formula, symmetry, functional, volume [Å³ per atom]
Rh₃V₂, No. 71, r2SCAN meta-GGA, 13.5